First-principles data

Crystal & Space group & Functional & Result \\
\hline
TeSe3O9 & Cc & DFT (r2SCAN) & elastic tensor component C44 27.3 GPa; elastic tensor component C55 25.9 GPa; elastic tensor component C66 22.3 GPa; elastic tensor component C15 3.2 GPa; elastic tensor component C25 11.1 GPa; elastic tensor component C35 -6.8 GPa \\
HfZrSeS5 & Pm & r2SCAN+rVV10 and r2SCAN & elastic tensor component C44 18.2 GPa; elastic tensor component C55 7.5 GPa; elastic tensor component C66 32.8 GPa; elastic tensor component C15 0.1 GPa; elastic tensor component C25 1.1 GPa; elastic tensor component C35 2.1 GPa \\
Y3TaO7 & C2221 & DFT (r2SCAN) & elastic tensor component C11 181 GPa; elastic tensor component C12 76.9 GPa; elastic tensor component C13 109 GPa; elastic tensor component C22 296 GPa; elastic tensor component C23 111 GPa; elastic tensor component C33 321 GPa \\
Br1 La1 Mo1 O4 & Pc & DFT (r2SCAN) & elastic tensor component C44 54.2 GPa; elastic tensor component C55 25.5 GPa; elastic tensor component C66 17.8 GPa; elastic tensor component C15 0.0 GPa; elastic tensor component C25 -0.3 GPa; elastic tensor component C35 0.0 GPa \\